Computed values

At the r²SCAN level, NaLa₂C₃O₉F in #187 (absolute temperature 300 K) shows a four phonon percent of heat carrying phonons scattering of 15 and a tunnelling percent of conductivity of 12.

At the r²SCAN level, MgCN2 in R-3m (at 600 K) shows a four phonon percent of heat carrying phonons scattering of 26.

According to r²SCAN+rVV10, C₂H₃K₂O₅P in #14 (absolute temperature 300 K) has a four phonon percent of heat carrying phonons scattering of 12 and a tunnelling percent of conductivity of 41.

At the r²SCAN level, Li₂VO₆P in #33 (absolute temperature 300 K) shows a four phonon percent of heat carrying phonons scattering of 7.

According to r²SCAN+U, RbVO₅P in #19 (absolute temperature 600 K) has a four phonon percent of heat carrying phonons scattering of 13 and a tunnelling percent of conductivity of 43.

At the r²SCAN+U level, CaFeSnP₃O₁₂ in #161 (absolute temperature 300 K) shows a four phonon percent of heat carrying phonons scattering of 13 and a tunnelling percent of conductivity of 31.

According to r²SCAN+rVV10, AuSeO4 in P-1 (at 300 K) has a four phonon percent of heat carrying phonons scattering of 13 and a tunnelling percent of conductivity of 10.

At the r²SCAN level, Ca₂(C₂O₄)Cl₂·2H₂O in #12 (absolute temperature 300 K) shows a four phonon percent of heat carrying phonons scattering of 8 and a tunnelling percent of conductivity of 8.

According to r²SCAN, BaSnV2O8 in P-3 (at 300 K) has a four phonon percent of heat carrying phonons scattering of 23.

According to r²SCAN, Al₂Bi₂SrO₇ in #155 (absolute temperature 300 K) has a four phonon percent of heat carrying phonons scattering of 12 and a tunnelling percent of conductivity of 10.

According to r²SCAN, LiZn(CO3)(OH) in Pmn21 (at 300 K) has a four phonon percent of heat carrying phonons scattering of 15 and a tunnelling percent of conductivity of 3.

At the r²SCAN level, NaBC₄O₈ in #63 (absolute temperature 300 K) shows a four phonon percent of heat carrying phonons scattering of 16 and a tunnelling percent of conductivity of 15.

At the r²SCAN level, SiO₂ in #14 (absolute temperature 300 K) shows a four phonon percent of heat carrying phonons scattering of 11 and a tunnelling percent of conductivity of 17.

According to r²SCAN+U, CoCaP₄O₁₂ in #15 (absolute temperature 300 K) has a four phonon percent of heat carrying phonons scattering of 15 and a tunnelling percent of conductivity of 20.

According to r²SCAN, LiLa(CO3)2 in C2/c (at 600 K) has a four phonon percent of heat carrying phonons scattering of 12 and a tunnelling percent of conductivity of 27.

According to r²SCAN, BiYBa₂O₆ in #148 (absolute temperature 300 K) has a four phonon percent of heat carrying phonons scattering of 28 and a tunnelling percent of conductivity of 25.

At the r²SCAN+rVV10 level, UCs₂O₂Cl₄ in #12 (absolute temperature 300 K) shows a four phonon percent of heat carrying phonons scattering of 13 and a tunnelling percent of conductivity of 16.

At the r²SCAN level, KBS₂O₈ in #130 (absolute temperature 600 K) shows a four phonon percent of heat carrying phonons scattering of 17 and a tunnelling percent of conductivity of 25.

At the r²SCAN level, Ba(SCN)Cl in P21/m (at 300 K) shows a four phonon percent of heat carrying phonons scattering of 9 and a tunnelling percent of conductivity of 8.

At the r²SCAN+U level, CrNb₃P₆O₂₄ in #146 (absolute temperature 300 K) shows a four phonon percent of heat carrying phonons scattering of 12 and a tunnelling percent of conductivity of 33.

At the r²SCAN+rVV10 level, C₂H₁₃B₁₁KNO in #12 (absolute temperature 300 K) shows a four phonon percent of heat carrying phonons scattering of 32 and a tunnelling percent of conductivity of 39.

At the r²SCAN level, NASICON NaZr₂P₃O₁₂ (absolute temperature 300 K) shows a four phonon percent of heat carrying phonons scattering of 19 and a tunnelling percent of conductivity of 28.

According to r²SCAN, Al₂Ca₃Ge₃O₁₂ garnet (absolute temperature 300 K) has a four phonon percent of heat carrying phonons scattering of 3 and a tunnelling percent of conductivity of 12.

According to r²SCAN, AuLa₃O₆ in #10 (absolute temperature 300 K) has a four phonon percent of heat carrying phonons scattering of 14 and a tunnelling percent of conductivity of 13.

At the r²SCAN level, RbZnH₂Se₂O₆Br in #13 (absolute temperature 300 K) shows a four phonon percent of heat carrying phonons scattering of 8 and a tunnelling percent of conductivity of 19.

At the r²SCAN level, VCsO₃ in #57 (absolute temperature 300 K) shows a four phonon percent of heat carrying phonons scattering of 12 and a tunnelling percent of conductivity of 13.

According to r²SCAN, NaHF₂ in #166 (absolute temperature 300 K) has a four phonon percent of heat carrying phonons scattering of 23 and a tunnelling percent of conductivity of 3.

At the r²SCAN level, LaSO₄Cl in #14 (absolute temperature 300 K) shows a four phonon percent of heat carrying phonons scattering of 14 and a tunnelling percent of conductivity of 32.

At the r²SCAN level, LaC2IO6 in C2/c (at 300 K) shows a four phonon percent of heat carrying phonons scattering of 8 and a tunnelling percent of conductivity of 9.

According to r²SCAN, Ca₂SiF₈ in #12 (absolute temperature 300 K) has a four phonon percent of heat carrying phonons scattering of 13.

At the r²SCAN+U level, Ni3Se4O10Cl2 in C2/m (at 300 K) shows a four phonon percent of heat carrying phonons scattering of 33 and a tunnelling percent of conductivity of 23.

According to r²SCAN, Tb₂CuS₂O₁₂H₄ in #14 (absolute temperature 300 K) has a four phonon percent of heat carrying phonons scattering of 8 and a tunnelling percent of conductivity of 11.